compound & space group & functional & result & expt. \\
\hline
K2P2S6 & Immm & r²SCAN+rVV10 with independent particles and HSE06's gap, where absorption reaches 1 per μm & photon energy at which the absorption coefficient reaches 1 μm⁻¹ 2.91 eV & - \\
GaNbTi2 & Cmcm & linear response in PBEsol & EPC constant λ 0.46 & - \\
chalcopyrite SnZnAs2 & I-42d & r²SCAN & density 5.48 g/cm^3; formation energy with respect to competing phases -93 meV/atom; cohesive energy of the solid 2.86 eV atom⁻¹ & density = 5.53 g/cm³ (298 K, pycnometry) \\
CuAu5 & P-62m & anisotropic Eliashberg theory in PBEsol & critical temperature within the anisotropic Migdal–Eliashberg formalism 0.0 K & - \\